## orthorhombic SrYScTe4 (Pnma, #62)
r2SCAN meta-GGA results
compression modulus: 45 GPa

## monoclinic rhodium triiodide (C2/m, #12)
r2SCAN+D4 results
compression modulus: 20 GPa

## CaLa2Sb2 (I4/mmm)
r2SCAN meta-GGA results
compression modulus: 49 GPa

## orthorhombic LiTeBr4 (Cccm, #66)
r2SCAN+rVV10 results
compression modulus: 24 GPa

## hexagonal GdZnGe (P63/mmc, #194)
r2SCAN+rVV10 results
compression modulus: 86 GPa

## rhombohedral Hf4C3P (R-3m, #166)
r2SCAN meta-GGA results
compression modulus: 214 GPa

## Y3BiRu4O14 (R-3m)
r2SCAN meta-GGA results
compression modulus: 201 GPa

## hexagonal BaPd3Zn2 (P6/mmm, #191)
r2SCAN meta-GGA results
compression modulus: 97 GPa

## orthorhombic LaPtSi2 (Cmcm, #63)
r2SCAN meta-GGA results
compression modulus: 124 GPa

## RbBaPO4 (Pnma)
r2SCAN meta-GGA results
compression modulus: 59 GPa

## Lu11Y12ZrO26(O2)11 (P1)
r2SCAN meta-GGA results
compression modulus: 165 GPa

## tetragonal HfTiAs (I4/mmm, #139)
r2SCAN meta-GGA results
compression modulus: 152 GPa